{"compound": "BaIrP", "space_group": "P213", "method": "DFT-LDA", "density of states within about 0.4 eV of the Fermi level [states/eV per atom]": 0.299}